First-principles data

[r²SCAN ΔSCF on r²SCAN+rVV10 geometries] bare Ru(0001), O atom (bonded to C; one of 3 alike) of intact adsorbed W(CO)6, coverage 0.99 per nm² (remark: its lab check passed, but had no case like this; at best metastable, as a reacted form is lower; a charge-transfer final state, so the main line may lie higher): O 1s binding energy (referenced to the Fermi level, calibrated to one measured line) = 532.29 eV
[PBEsol ΔSCF on r²SCAN+rVV10 geometries] bare Mo(110) surface, S atom (bonded to 3 O and C) of intact adsorbed MeSO3H, 0.89 nm⁻² coverage (remark: not checked against measurements; at best metastable, as a reacted form is lower): core-level S 2p3/2 binding-energy shift (relative to S bonded to 3 O and C in gaseous MeSO3H, after adding the adsorbate-free surface's work function) = -0.73 eV
[r²SCAN+rVV10] polar orthorhombic (Pca21) ZrO2 with Fe on 6.25% of the cation sites and compensating vacancies on 1.56% of the O sites, stress-free, one quasi-random Zr30Fe2O63 cell, uniform polarization reversal through the tetragonal structure (remark: this method missed its lab check; real films switch at far lower fields): Ec (intrinsic, max. path slope, forward) = 6.7 MV/cm, intrinsic switching field from the maximum slope of the energy path, backward = 4.6 MV/cm
[DFT-LDA] AlN:Gd (16.7 cat%), layered hexagonal structure with the layers fixed flat, film constrained in plane to the (0001) net of the wurtzite phase, equibiaxial strain 0%, alloy modeled by one Al40Gd8N48 SQS (remark: not checked against measurements): total energy relative to the wurtzite-structure film = 399.2 meV per formula unit
[RPBE] Rh surface vacancy at the fcc Rh (110) surface, surface reconstruction not considered (remark: not checked against measurements): formation energy relative to the bulk = 0.46 eV
[HSE06 on r²SCAN geometries] amorphous oxide with a metal composition of In:Ga:Zn = 2:3:1, O atom (bonded to 3 In and 1 Ga; 3.17 Å from the defect) at an O vacancy holding two H (charge +2; as one H on metal and a hydroxyl; the missing O was bonded to 2 In, 1 Ga and 1 Zn; nearest metals Ga at 1.8 Å, In at 2.2 Å, Zn at 2.5 Å, In at 2.5 Å and In at 3.6 Å) (remark: such values missed their lab check; a learned potential made the glass; the sign means little, as η is near 1): NQCC C_Q for ¹⁷O = 2.40 MHz
[scalar-relativistic PBE0] Sn–Te pair (neutral atoms, isolated), lowest-energy electronic solution found, vs. two non-interacting atoms (remark: not checked against measurements): potential energy of interaction with the atoms 0.8 Å apart = 744.3 eV, potential energy of interaction with the atoms 0.9 Å apart = 474.8 eV, potential energy of interaction with the atoms 1 Å apart = 300.6 eV, potential energy of interaction with the atoms 1.1 Å apart = 191.5 eV, potential energy of interaction with the atoms 1.2 Å apart = 123.6 eV, potential energy of interaction with the atoms 1.3 Å apart = 80.76 eV
[HSE06-D3(BJ)//r²SCAN+rVV10 with a CCSD(T) cluster correction] α-cristobalite SiO2(101) with 4.9 single Si-OH groups per nm², reaction O-Sn(NMe2)3* + H → O-Sn(NMe2)2* + HNMe2 (ligand's removal by a hydrogen atom; following O-H* + Sn(NMe2)4 → O-Sn(NMe2)3* + HNMe2; the grafted Sn is bonded to one O of the surface), in-plane supercell area 1.63 nm² (remark: not checked against measurements; a barrierless path may exist; a lower path may exist): transition-state energy relative to the separated reactants = 0.12 eV, reverse barrier height with respect to the products in their adsorbed state = 2.53 eV